At the GFN1-xTB (tight binding) level, SiC (P4$_2$/mnm) (-3% [100] uniaxial strain) shows a strain energy of 10.08 meV atom⁻¹ and a uniaxial normal stress (compression negative) of -8.992 GPa. According to PET-OMat-S (machine-learned potential), BaCu$_2$HfS$_4$ (I222) (ε = +2.4% along [100], all other strain components zero) has a strain energy of 3.234 meV atom⁻¹ and a uniaxial normal stress (compression negative) of 1.699 GPa. According to DFT (r2SCAN), CaWO$_4$ (P2/c) ((100) in-plane biaxial strain of -1.6%) has a strain energy of 3.813 meV atom⁻¹ and an average in-plane stress (tensile positive) of -3.059 GPa. At the DFT-PBEsol level, Rb4ClBr3 (Pm-3m) (+1.2% uniaxial strain along [110]) shows a strain energy of 0.241 meV atom⁻¹ and a uniaxial normal stress (compression negative) of 0.166 GPa. At the MACE-MPA-0 (machine-learned potential) level, L12 Ni$_3$Fe (Pm$\bar{3}$m) ((001) in-plane biaxial strain of -1.2%) shows a strain energy of 3.150 meV atom⁻¹ and an average in-plane stress (tensile positive) of -3.880 GPa. At the rVV10 level, Sn$_3$S$_4$Se$_2$ (C2/m) (-1.5% [010] uniaxial strain) shows a strain energy of 1.664 meV atom⁻¹ and a uniaxial normal stress (compression negative) of -1.450 GPa. According to DFT (LDA), CuAu-ordered Ga$_{0.5}$Al$_{0.5}$As (P$\bar{4}$m2) ((100) in-plane biaxial strain of -1.5%) has a strain energy of 4.941 meV atom⁻¹ and an average in-plane stress (tensile positive) of -2.376 GPa. At the DFT-PBEsol level, KLi$_2$F$_3$ (Immm) (+1.6% biaxial strain parallel to (010), zero out-of-plane strain) shows a strain energy of 1.983 meV atom⁻¹ and an average in-plane stress (tensile positive) of 1.656 GPa. At the DFT (LDA) level, Hg2STe (P-4m2) (+3% biaxial strain in the (001) plane, other dimensions held) shows a strain energy of 19.61 meV atom⁻¹ and an average in-plane stress (tensile positive) of 3.361 GPa. According to Tersoff (force field), GeSi5 (Imm2) (+3% uniaxial strain along [001], other dimensions held) has a strain energy of 7.931 meV atom⁻¹ and a uniaxial normal stress (compression negative) of 4.085 GPa. At the HSEsol level, Al$_5$P$_2$As$_2$Bi (R3m) ((0001) in-plane biaxial strain of -0.5%) shows a strain energy of 0.654 meV atom⁻¹ and an average in-plane stress (tensile positive) of -0.823 GPa. According to DFT (r2SCAN), ordered Ga$_{0.5}$Al$_{0.5}$P (P$\bar{4}$m2) ((110) in-plane biaxial strain of -2.4%) has a strain energy of 11.54 meV atom⁻¹ and an average in-plane stress (tensile positive) of -3.795 GPa. According to r²SCAN+rVV10+SOC, pyrite-type PbO2 (Pa-3) (+1.5% shear strain between [110] and [001]) has a strain energy of 0.684 meV atom⁻¹ and a τ of 1.151 GPa. At the rigid-ion Morse (force field) level, Li$_2$O (P4$_2$/mnm) ((110) in-plane biaxial strain of -1.2%) shows a strain energy of 2.502 meV atom⁻¹ and an average in-plane stress (tensile positive) of -3.457 GPa. According to MACE-MPA-0 (machine-learned potential), double perovskite Sr$_2$AlNbO$_6$ (+2% biaxial strain parallel to (001), zero out-of-plane strain) has a strain energy of 10.75 meV atom⁻¹ and an average in-plane stress (tensile positive) of 6.655 GPa. According to rigid-ion Morse (force field), Mg$_2$ZnO$_3$ (P$\bar{6}$m2) ((0001) in-plane biaxial strain of +1%) has a strain energy of 1.800 meV atom⁻¹ and an average in-plane stress (tensile positive) of 2.526 GPa. According to PET-OMAD-S (machine-learned potential), CuBC4N4 (P-43m) (-2.4% biaxial strain in the (111) plane) has a strain energy of 2.782 meV atom⁻¹ and an average in-plane stress (tensile positive) of -1.238 GPa. According to r²SCAN-L, GaN (shear strain of +6.75% between the [1$\bar{1}$00] and [11$\bar{2}$0] directions) has a strain energy of 16.74 meV atom⁻¹ and a τ of 7.234 GPa. At the SCAN+rVV10 level, FrLuSe2 (R-3m) (+1.6% biaxial strain in the (10-10) plane, other dimensions held) shows a strain energy of 4.851 meV atom⁻¹ and an average in-plane stress (tensile positive) of 1.548 GPa. According to SCAN+rVV10, chalcopyrite CdGeP$_2$ ((001) in-plane biaxial strain of +1%) has a strain energy of 1.308 meV atom⁻¹ and an average in-plane stress (tensile positive) of 0.972 GPa. According to DFT (LDA), P$_2$Se (P2$_1$/m) ((001) in-plane biaxial strain of +0.75%) has a strain energy of 0.820 meV atom⁻¹ and an average in-plane stress (tensile positive) of 1.046 GPa. At the DFT-PBEsol level, stannite Cu2CdSnS4 (I-42m) (+3.6% uniaxial strain along [100]) shows a strain energy of 3.592 meV atom⁻¹ and a uniaxial normal stress (compression negative) of 1.615 GPa. According to DFT (r2SCAN), Tl3VSe4 (I-43m) (+1.5% biaxial strain in the (111) plane) has a strain energy of 0.962 meV atom⁻¹ and an average in-plane stress (tensile positive) of 0.356 GPa. According to DFT-PBEsol, InGa$_2$P$_3$ (Cmc2$_1$) ((100) in-plane biaxial strain of -2.4%) has a strain energy of 12.96 meV atom⁻¹ and an average in-plane stress (tensile positive) of -4.005 GPa. At the PET-OMAD-S (machine-learned potential) level, ordered In$_{0.25}$Al$_{0.5}$Ga$_{0.25}$As$_{0.5}$Sb$_{0.5}$ (Pm) ((010) in-plane biaxial strain of -0.75%) shows a strain energy of 0.959 meV atom⁻¹ and an average in-plane stress (tensile positive) of -0.760 GPa. At the MACE-MPA-0 (machine-learned potential) level, Co$_2$GaGe (Fm$\bar{3}$m) ((001) in-plane biaxial strain of +4.5%) shows a strain energy of 25.80 meV atom⁻¹ and an average in-plane stress (tensile positive) of 7.885 GPa. According to PET-OMat-S (machine-learned potential), ordered Mg$_{0.5}$Zn$_{0.5}$Te (P$\bar{4}$m2) ((100) in-plane biaxial strain of +0.5%) has a strain energy of 0.386 meV atom⁻¹ and an average in-plane stress (tensile positive) of 0.366 GPa. According to DFT (r2SCAN), MoN2 (P63/mmc) (+1.2% uniaxial strain along [11-20]) has a strain energy of 1.812 meV atom⁻¹ and a uniaxial normal stress (compression negative) of 5.296 GPa. At the rVV10 level, SrCdAsI (R$\bar{3}$m) ((0001) in-plane biaxial strain of +1%) shows a strain energy of 1.302 meV atom⁻¹ and an average in-plane stress (tensile positive) of 0.620 GPa. According to PET-OMat-S (machine-learned potential), Cu3Au-type MnPt$_3$ ((110) in-plane biaxial strain of +0.8%) has a strain energy of 1.855 meV atom⁻¹ and an average in-plane stress (tensile positive) of 2.487 GPa. According to DFT (LDA), VBiO5 (C2/c) (+1.5% biaxial strain in the (001) plane) has a strain energy of 1.478 meV atom⁻¹ and an average in-plane stress (tensile positive) of 1.044 GPa. At the DFT-PBEsol level, CaSn2Se3 (Immm) (+0.75% shear strain between [001] and [010]) shows a strain energy of 0.080 meV atom⁻¹ and a τ of 0.127 GPa.